We ran r²SCAN+D3(BJ) on In2TeP (Imma) and found that its lattice constant a is 6.959 Å, its lattice constant b is 7.111 Å, its lattice constant c is 8.674 Å, its density is 6.007 g/cm³, its mean distance to the nearest neighbour is 2.758 Å and its shortest distance from P to its first shell of neighbours is 2.688 Å.

We ran DFT (r2SCAN) on Nb3W3C5 (Cm) (ε_biax = +0.8% in the (001) plane) and found that its volume is 11.8 Å³/atom.

We ran EAM (force field) on Fe5Co2PdNi2 (P4/mmm) (uniaxial strain ε = +1.5% along [001]) (remark: doubtful: it relaxed to a cell whose proportions differ from the given one's by over 8%) and found that its energy relative to the unstrained cell is 0.287 meV/atom and its uniaxial stress, positive in tension is 0.501 GPa.

We ran DFT-PBE on ScVSi2 (Pmn2_1) and found that its longest distance from Si to its first shell of neighbours is 2.981 Å.

When Zn4SSe3 (Cc) is calculated with Stillinger-Weber (force field), the volume is 22.1 Å³/atom.

We ran PBE+D3(BJ) on SiTe2 (Ibam) (remark: without LO-TO splitting) and found that its highest zone-center phonon is 394 cm-1.

When HfGeO4 (I41/a) (at 5 GPa) is calculated with PBE0@PBE, the theoretical band gap is 7.15 eV.

When In3V3N8 (Pm) is calculated with PET-OMAD-S (machine-learned potential), the volume is 14.5 Å³/atom.

We ran DFT-PBEsol on SnHgS2 (P4/mmm) and found that its density is 7.301 g/cm³, its mean distance to the nearest neighbour is 2.793 Å, its lattice constant a is 3.951 Å, its lattice constant c is 5.586 Å and its mean distance from the Hg site to its 6 nearest neighbours is 2.794 Å.

We ran PET-OMAD-S (machine-learned potential) on Sc4AlGaN6 (P4/nmm) (ε_biax = -1.5% in the (100) plane) and found that its volume is 10.3 Å³/atom.

When In2PAs (P-4m2) (ε_biax = +0.5% in the (001) plane) is calculated with GFN1-xTB (tight binding), the energy relative to the unstrained cell is 0.248 meV/atom and the mean in-plane stress, positive in tension is 0.287 GPa.

When a two-dimensional (2D) nanosheet of Bi3SbSe6 is calculated with DFT-PBE (remark: doubtful), the ionization potential is 6.03 eV.